Computed values

## tetragonal V₂Ru₃Zn (P4/mmm), -2.4% uniaxial deformation along [001]
AM05 results
DOS near E_F (about ±0.2 eV): 0.696 states/eV per atom

## MnNi3Ga2 (P-3m1)
WC results
remark: doubtful: it includes the strain energy of another functional's geometry
E_f: -0.33 eV atom⁻¹

## monoclinic Mg₃Al₃Sb₃SO₂ (Cm)
SevenNet-l3i5 (machine-learned potential) results
remark: doubtful: the cell's symmetry or starting geometry may have kept it from a lower structure
E_f: -0.96 eV atom⁻¹

## CaRh2O6 (P-31m)
PBEsol results
remark: without LO-TO splitting
maximum zone-center phonon frequency (no LO-TO splitting): 618 cm^-1

## InAl2P2Bi (Cm)
LDA results
average volume per atom: 24.6 Å³/atom

## monoclinic Si₆GeCSn₄ (C2), +2.4% biaxial strain parallel to (001)
PBEsol results
frequency of the lowest Γ-point optical mode (negative values denote imaginary frequencies): 62.45 cm^-1

## tetragonal SrRhSi₆ (P4/mmm), keeping the SrRhAl₆ lattice
r²SCAN+SOC results
remark: doubtful: a control may not isolate what it is meant to, or may not be quite as described
DOS near E_F (about ±0.2 eV): 0.282 states/eV per atom

## trigonal SrLaAg₂Sb₂ (P3̄m1)
r²SCAN+rVV10 results
E_f: -0.86 eV atom⁻¹

## 2H-WTe₂ (P6₃/mmc)
r²SCAN+rVV10 results
frequency of the lowest Γ-point optical mode (negative values denote imaginary frequencies): 21.66 cm^-1

## Ga2GeSb2Te7 (P-3m1), on the lattice of Sc2GeSb2Te7
rVV10 results
remark: without LO-TO splitting
maximum zone-center phonon frequency (no LO-TO splitting): 165 cm^-1

## orthorhombic ordered Hf₀.₅Zr₁.₅CN (Cmmm)
PBEsol results
average volume per atom: 12.1 Å³/atom

## rhombohedral PbAl₄Sb₄S (R3m)
PET-OMat-S (machine-learned potential) results
frequency of the lowest Γ-point optical mode (negative values denote imaginary frequencies): 19.76 cm^-1

## Sr2Bi2O7 (Imma)
PBEsol results
average volume per atom: 15.1 Å³/atom

## rhombohedral Ta₂PtCu₃ (R3̄m)
PBEsol results
frequency of the lowest Γ-point optical mode (negative values denote imaginary frequencies): 73.34 cm^-1

## orthorhombic Ta₂Ru₂CN₃ (Pmm2)
vdW-DF-cx results
remark: doubtful: it includes the strain energy of another functional's geometry
E_f: -0.39 eV atom⁻¹

## orthorhombic ScV₂N₂ (Immm)
rSCAN results
DOS near E_F (about ±0.2 eV): 0.473 states/eV per atom